DFT results

Sr2YS3 [P-3m1], (10-10) facet, 10.5 Å thick film by HSE06 -> D(E) averaged from about 0.2 eV below to about 0.2 eV above E_F 0.299 states/eV per atom
La2RhSn4 [Amm2], (110) facet, 4.8 Å thick film by HSE12s -> computed bandgap 0.0 eV
WRu3Ge4 [R3], neutral Ru-on-W antisite, 32-atom cell by r2SCAN+SOC -> D(E) averaged from about 0.4 eV below to about 0.4 eV above E_F 0.568 states/eV per atom
InAl3P2Sb2 [P3m1], (11-20) facet, 10.4 Å thick film by SCAN+rVV10 (remark: doubtful: it includes the strain energy of another functional's geometry) -> surface energy per unit area 0.7 J m-2